Calculated properties

Task: estimate the DD-r2SCAN + one-dimensional multiphonon theory with HSE06 coupling result for a complex of a vacancy on the O sublattice and O-site F (V_O–F_O) in monoclinic HfO2 (at O sites with 3 Hf neighbors (average 2.08 Å) and 3 Hf neighbors (average 2.08 Å), spin moment 1 μB in the +2 charge state and 0 μB in the +1 charge state, with the +1 charge state in a metastable structure) (remark: the pair isn't bound at some charges; other routes probably dominate; such values missed their lab check badly, and real capture can be far faster).
Answer: direct nonradiative multiphonon electron capture cross section at T = 300 K, initial charge state +2 1.2e-18 cm²

Q: What does HSE06 on r2SCAN geometries give for an O atom (neighbours Ga at 1.89 Å (which has 3 O), Ga at 1.91 Å (4 O), Zn at 2.07 Å (4 O), In at 2.48 Å (6 O); 3.22 Å from the defect) at an O vacancy (charge +1; the missing O was bonded to 2 Ga and 1 Zn; nearest metals Ga at 1.7 Å, Zn at 2.9 Å, Ga at 3.0 Å, Ga at 3.1 Å and Ga at 3.3 Å) in amorphous In-Ga-Zn oxide (In:Ga:Zn = 1:3:2) (remark: a learned potential made the glass; this form is never the stable one in HSE06)?
A: The site-projected s spin magnetisation (PAW sphere) is 0.006 electrons and the p-orbital spin population in the atom's PAW sphere is 0.048 electrons.

Task: estimate the r2SCAN+rVV10 result for Al(110) slab, initially bare, with S surface coverage of 1.1 atoms per square nanometre (A = 0.90 nm² per surface cell).
Answer: mean Bader charge of added S bonded to 2 Al -1.51 e and average S–Al distance for added S with 2 bonded Al neighbours 2.230 Å

Q: What does r2SCAN-D4//PBE0-D3(BJ) give for the gas-phase reaction GeH3(tBu) → GeH4 + Me2C=CH2 (remark: not checked against measurements)?
A: The single-step barrier height in enthalpy at 298 K is 375.5 kJ mol⁻¹.

Task: estimate the PBE0-D3(BJ)//ωB97X-D3(BJ) result for gaseous RhMeCl2 (name: dichloro(methyl)rhodium) (remark: not checked against measurements; a ground state's spin is unsure).
Answer: IP_vert 9.47 eV, adiabatic ionization energy 9.40 eV, electron affinity at the fixed neutral geometry 3.00 eV and adiabatic electron affinity EA_ad 3.15 eV

Task: estimate the transition-state theory on PBE0-D3(BJ) result for the gas-phase reaction AlH3(NMe3) + HF → AlH2F(NMe3) + H2 (remark: not checked against measurements; the reactants first form a complex; the barrier from the reactants' complex may be much higher).
Answer: base-10 logarithm of the per-molecule reaction rate in s⁻¹ at 200 °C and p(co-reactant) = 100 Pa 3.9, base-10 logarithm of the per-molecule reaction rate in s⁻¹ at 300 °C and p(co-reactant) = 100 Pa 3.7 and base-10 logarithm of the per-molecule reaction rate in s⁻¹ at 400 °C and p(co-reactant) = 100 Pa 3.6

Q: What does HSE give for erbium-doped wurtzite GaN (50% of cation sites) (zero stress, one Ga24Er24N48 special quasirandom structure (SQS)) (remark: the same calculation in r2SCAN+rVV10 missed its lab check)?
A: The electronic dielectric constant in the basal plane is 5.58 and the out-of-plane optical dielectric constant (parallel to c) is 5.74.

Task: estimate the DFT-LDA result for wurtzite ZnO (under stress-free conditions) (remark: not checked against measurements; the wurtzite cell's phonons weren't tested).
Answer: energy relative to the rock-salt phase -218.6 meV per formula unit